AlN6Sc4Y (C2, no. 5) by DFT-r2SCAN → volume 11.5 Å³/atom